Simulation summary

formula, symmetry, case, theory, specific surface energy [J/m^2]
HgZn2Te2S, Cmc21, (100) surface, r²SCAN+rVV10, 0.37